{"compound": "AlN", "system": "zirconium-for-aluminum substitution neighboring a nitrogen vacancy, charge +1, spin 1/2, about Cs symmetry, nucleus: Al with 4 N at 1.89 to 1.90 Å, 3.19 Å from the atom with the most spin", "method": "HSE06", "quadrupole coupling eQVzz/h of ²⁷Al [MHz]": 1.22, "field-gradient asymmetry η": 0.57, "net spin on the atom (in its Voronoi cell) [electrons]": 0.032, "net s spin on the atom (in its PAW sphere) [electrons]": 0.001, "net p spin on the atom (in its PAW sphere) [electrons]": 0.001, "net d spin on the atom (in its PAW sphere) [electrons]": 0.005}
{"compound": "θ-Al2O3", "space_group": "C2/m", "system": "gallium-for-aluminum substitution neighboring a magnesium-for-aluminum substitution, charge +1, spin 1, on the Al site with 4 O at a mean 1.77 Å and the Al site with 6 O at a mean 1.93 Å, about C1 symmetry, nucleus: Al with 4 O at 1.73 to 1.83 Å, 3.56 Å from the atom with the most spin", "method": "DD-PBE0 on HSE06 geometries", "quadrupole coupling eQVzz/h of ²⁷Al [MHz]": 10.8, "net spin on the atom (in its Voronoi cell) [electrons]": -0.003}